formula  space group  system  functional  calculated E_gap [eV]
T2-MgAl2C2  P-3m1, no. 164  ε_[11-20] = -2%, uniaxial  HSE06@PBE  2.46